First-principles data

Crystal  Symmetry  System  Functional  Remark  Result
gas-phase reaction ZrCl3(SH) → ZrCl3 + SH  -  -  CCSD(T)//PBE0-D3(BJ)  not checked against measurements  bond dissociation enthalpy at 298 K 357.3 kJ/mol
gas-phase dissociative electron attachment e⁻ + Zn(Me-amd)2 → Zn(Me-amd) + Me-amd⁻  -  Me-amd: N,N'-dimethylacetamidinato  r2SCAN-D4//ωB97X-D3(BJ)  not checked against measurements  thermochemical threshold energy at 0 K 1.92 eV
polar o-phase of Hf₀.₅Zr₀.₅O₂ (Pca2₁)  -  (001) film, in-plane biaxial strain -3%, a single quasi-random Hf₁₆Zr₁₆O₆₄ configuration, best (lowest) unconstrained path found for reversing P in 32 f.u.  GGA-PBEsol  not checked against measurements; the path passes a structure below both polar states  switching barrier 24.4 meV per formula unit
amorphous oxide of Ga and Zn in the atomic ratio 1:2  -  O atom (neighbours Ga at 1.82 Å (which has 3 O), Zn at 1.96 Å (5 O), Zn at 2.04 Å (4 O); 3.03 Å from the defect) at an O vacancy (charge +1; the missing O was bonded to 1 Ga and 2 Zn; nearest metals Zn at 1.4 Å, Ga at 1.8 Å, Zn at 3.0 Å, Zn at 3.3 Å and Ga at 3.4 Å)  LAK on r2SCAN geometries  not checked against measurements; a learned potential made the glass; this form is never the stable one in HSE06  isotropic ¹⁷O hyperfine coupling -38.0 MHz; principal ¹⁷O hyperfine value (smallest in size) -26.7 MHz; principal ¹⁷O hyperfine value (middle in size) -27.4 MHz; principal ¹⁷O hyperfine value (largest in size) -59.9 MHz
H/Si(110) (H-capped everywhere but the reacting site)  -  band of the Ge-H stretch of GeH bonded to Ge and two Si (one mode per cell) at the reacting site after the step SiH2Cl2(g) → SiHCl2* + H* (at two bonded surface atoms (bare Ge and bare Ge)), computational cell 1.3 nm² in area  rev-vdW-DF2  not checked against measurements; the product may have lower forms  infrared intensity (per cell, field normal to the surface) 8.9 km/mol
low-density a-InGaZnO₄ model with ρ = 5.53 g·cm⁻³  -  O atom (bonded to 1 Ga and 3 Zn; to 1 Ga and 2 Zn without the defect; 2.78 Å from the defect) at an O vacancy (charge +2; the missing O was bonded to 1 In and 3 Zn; nearest metals Zn at 2.1 Å, In at 2.2 Å, Zn at 2.7 Å, Zn at 2.8 Å and Ga at 3.3 Å)  r2SCAN meta-GGA  such values missed their lab check; a learned potential made the glass  quadrupole coupling C_Q of ¹⁷O 2.58 MHz; field-gradient asymmetry η 0.43
delta-Pd2Al3  P-3m1  -  r2SCAN+SOC + Boltzmann transport  the same calculation in r2SCAN missed its lab check  phonon-limited resistivity at 373 K (along a) 7.38 μΩ cm; phonon-limited resistivity at 373 K (along c) 10.5 μΩ cm; phonon-limited resistivity at 373 K (averaged over directions) 8.19 μΩ cm
HF-induced Si–Cl bond rupture in Si(OH)₃-Cl in aqueous media  -  adduct-free direct pathway, 1 M etchant, 3 added explicit waters  PBE0-D3(BJ)/SMD//B3LYP-D4  this method missed its lab check; the change with temperature is unreliable  log10 of the Eyring rate per bond in s⁻¹ (80 °C, 1 mol/L of etchant) 4.2
surface reaction CH₂CH₂OH_ads → CH₂CHOH_ads + H_ads on single-crystal Mo(110)  -  -  r2SCAN+rVV10//rev-vdW-DF2  not checked against measurements  reaction energy (each species adsorbed separately) -0.53 eV
cubic SiC (3C, F-43m) doped with 7.6×10²⁰ cm⁻³ Ga (1.56% of the Si sites)  -  periodically repeated neutral dopants, lattice constants fixed at the undoped r2SCAN values, no SOC  LAK on r2SCAN geometries  the same calculation in HSE06 missed its lab check  computed change in the band gap on doping (between the host-like band edges) -0.064 eV
gas-phase reaction SiH4 → SiH2 + H2  -  -  CCSD(T)//PBE0-D3(BJ)  -  reaction enthalpy at 298 K 236.6 kJ/mol
bare cubic TaN(100), distorted versus amorphous Si3N4 with 4.3 NH2 and 4.3 NH per nm²  -  initial uptake of MoF6 with no inhibitor, p_precursor = 10 Pa  transition-state theory on r2SCAN+rVV10 (no better than guessing on published processes)  this method missed its lab check on sticking probabilities; first steps on ideal surfaces, not a film's selectivity; one patch of a glass that a learned potential made; the slab has a lower form; this approach missed its lab check on selectivity; uptake on TaN(100) may be too high  log10 of the uptake rate on TaN(100) over that on Si3N4 (250 °C) 0.2; log10 of the uptake rate on TaN(100) over that on Si3N4 (400 °C) 1.0; log10 of the uptake rate on TaN(100) over that on Si3N4 (550 °C) 1.7
Al on Ti's site in a stack of amorphous Al2O3 between TiN(001) electrodes  -  in the electrode's outer plane at interface 1, at a site bonded to 5 N + 1 O, 8.6×10¹³ per cm²  GGA-PBEsol  one site in one model; not checked against measurements  formation energy at the electrode's Fermi level (against fcc Al and hcp Ti) 1.57 eV
MoO₂(HBr)(NH₂)Br* → MoO₂(NH₂)Br* + HBr* on the Mo/N-terminated β-Mo₂N(001) surface  -  -  rev-vdW-DF2  this method missed its lab check; the barrier may be far too high, as the path may not begin at the reactant's lowest pose; no saddle, as the path falls straight to the products  energy of the proposed path's top above the adsorbed reactant 2.82 eV
intermediate of the gas-phase ligand exchange NbF5 + Al(N(CH3)2)3 → Nb(N(CH3)2)F4 + Al(N(CH3)2)2F  -  singlet, with both the reactant and the product bonds  ωB97M-V//ωB97X-D3(BJ)  not checked against measurements  enthalpy at 298 K relative to the separated reactants -179.6 kJ/mol
SiN(C(CH₃)(NCH₃))(CH₃) adsorbed at the (10-11) facet of Ru  -  -  r2SCAN+rVV10//rev-vdW-DF2  the same calculation in rev-vdW-DF2 missed its lab check; some starts fell apart, so it may be short-lived  formation energy (against CH4(g), NH3(g), SiH4(g) and H2(g)) 0.53 eV
surface reaction CH₃NH₂_ads → CH₂NH₂_ads + H_ads on single-crystal Ni(111)  -  -  r2SCAN+rVV10//rev-vdW-DF2  the same calculation in rev-vdW-DF2 missed its lab check  activation barrier from the adsorbed reactant 0.91 eV; energy of the transition state relative to the gas-phase reactant -0.33 eV
bare monoclinic HfO2(-111)  -  etch step CH2F2(g) → CH2F (on 1 Hf and 1 O) + F (on 1 Hf) (CH2F2 breaking its C-F bond), 1.31 nm² cell  RPBE//r2SCAN+rVV10  not checked against measurements  activation barrier (from the adsorbed state) 1.14 eV; transition-state energy (relative to the separated reactants) 1.22 eV; reverse barrier 2.44 eV; overall barrier (largest rise from any state to a later one) 1.22 eV
boron-doped wurtzite GaN (16.7% of cation sites)  -  (0001) film, in-plane biaxial strain -1%, a single quasi-random Ga₄₀B₈N₄₈ configuration, best (lowest) unconstrained path found for reversing P in 48 f.u.  DFT-LDA  not checked against measurements  switching barrier 120.5 meV per formula unit
gas-phase ion-pair formation e⁻ + GaMe(Me-amd) → GaMe⁺ + Me-amd⁻ + e⁻  -  Me-amd: N,N'-dimethylacetamidinato  r2SCAN-D4//ωB97X-D3(BJ)  not checked against measurements  thermochemical threshold energy at 0 K 8.50 eV
a 4-atom Au cluster on bare GaAs(110)  -  lowest form found, unreacted with the surface  rev-vdW-DF2  the same calculation in r2SCAN+rVV10 missed its lab check; the flat form isn't level  binding energy per atom against isolated adatoms (positive if bound) 0.50 eV; energy to detach one atom as an isolated adatom 0.44 eV; energy per atom relative to the bulk metal 0.63 eV; binding energy per atom against free atoms (positive if bound) 2.74 eV; energy to split into adsorbed clusters of 2 and 2 atoms 0.20 eV
amorphous porous organosilicate (SiCOH) with a 2:3 molar ratio of methyl groups to silicon (Si₂₇C₁₈O₄₅H₅₄ structural model)  -  reaction Si-O + HF → Si-F + H-O of one molecule with one Si-O bond, representative scissile bond of 1.63 Å, attacked Si center bearing 3 O and 1 C, departing O 2-fold coordinated by Si with a bond angle of 133°  r2SCAN+rVV10  this method missed its lab check on reaction energies; the glass is a bond-switching model  reaction energy (from the free gas and the empty glass, negative if favourable) -0.37 eV
the reaction CHOH* → COH* + H* on Si-terminated tetragonal WSi2(112)  -  -  harmonic transition-state theory on rev-vdW-DF2  this method missed its lab check on barriers; the surface itself rearranges  log10 of the forward rate constant in s⁻¹ (200 °C) 2.7; log10 of the forward rate constant in s⁻¹ (300 °C) 4.6; log10 of the forward rate constant in s⁻¹ (400 °C) 5.9
full-Heusler YPd₂Pb  -  cell and coordinates from the r²SCAN meta-GGA  r2SCAN meta-GGA  the lattice has imaginary phonons at 295 K in one or more functionals  ballistic conductance per area (across the (001) plane) 0.564 ×10¹⁵ S/m²; ballistic conductance per area (across the (110) plane) 0.560 ×10¹⁵ S/m²; ballistic conductance per area (across the (111) plane) 0.572 ×10¹⁵ S/m²